Within r²SCAN with hybrid band edges, GaN covered by a-Al0.8La0.2O1.09N0.27 (remark: a learned potential made the glass; this method missed its lab check) is found to have a hole barrier of 0.15 eV.
Within r²SCAN+rVV10 with HSE06 band edges, Fm-3m PaN(110) on R3m GeTe(11-20) (remark: this method failed a lab check: a barrier's change between two metals on one substrate) is found to have a hole barrier of -0.22 eV.
GaN covered by a-Sc0.9Ti0.1O1.55 was studied in r²SCAN with hybrid band edges (remark: a learned potential made the glass; this method missed its lab check), where its hole barrier equals 0.943 eV.
a LiTl(111) contact on K3Bi(10-10) was studied in r²SCAN+rVV10 with HSE06 band edges (remark: this method failed a lab check: a barrier's change between two metals on one substrate), where its hole barrier equals 0.42 eV.
Pm-3m ScPd3(110) on F-43m InSb(110) was studied in r²SCAN+rVV10 with HSE06 band edges (remark: this method failed a lab check: a barrier's change between two metals on one substrate), where its hole barrier equals 0.13 eV.
Within r²SCAN with HSE06 band edges, SiO2 on Si(001), rough model (remark: the glass was annealed by switching bonds; this method missed its lab check) is found to have a hole barrier of 3.48 eV and a photoemission threshold of 3.70 eV.
amorphous Ti0.8Si0.2O2 on GaN was studied in r²SCAN with hybrid band edges (remark: a learned potential made the glass; this method missed its lab check), where its hole barrier equals 1.464 eV.
Within r²SCAN with dielectric-dependent hybrid r²SCAN band edges, Si0.5Ge0.5(001) covered by a-SiO2 (remark: the glass was annealed by switching bonds; this method missed its lab check) is found to have a hole barrier of 6.07 eV and a photoemission threshold of 4.17 eV.
Within r²SCAN with HSE06 band edges, PdH in contact with SiGe(110) (remark: this method failed its lab check) is found to have a hole barrier of 0.28 eV.
Within r²SCAN with hybrid band edges, GaN covered by a-Ba0.7Sc0.3O1.15 (remark: a learned potential made the glass; this method missed its lab check) is found to have a hole barrier of 0.187 eV.
GaN covered by a-Ti0.7Nd0.3O1.85 was studied in r²SCAN with hybrid band edges (remark: a learned potential made the glass; 4f levels left out; this method missed its lab check), where its hole barrier equals 1.034 eV.